Crystal; Space group; Case; Method; Remark; Inverse-square step repulsion constant A (A/w² contribution to the step energy per length at separation w) [meV Å]
Cu; Fm-3m; step along [011] on the (100) surface, unreconstructed, one layer high; DFT-PBEsol; "not checked against measurements; fitted to a few narrow terraces"; 149
Mo; Im-3m, No. 229; [01-1] step (for a miscut toward (111)) on the (211) surface, single-layer height, without reconstruction; RPBE on rescaled PBEsol geometries; "not checked against measurements; not converged with the slab's thickness or the k-mesh; not resolved from the numerical error"; -458
NiAl; Pm-3m; step along [001] on the (110) surface, unreconstructed, one layer high; RPBE on rescaled PBEsol geometries; "not checked against measurements; fitted to a few narrow terraces"; 520
RuAl; Pm-3m; step along [001] on the (110) surface, unreconstructed, one layer high; r²SCAN+rVV10 on rescaled PBEsol geometries; "not checked against measurements; fitted to a few narrow terraces"; 725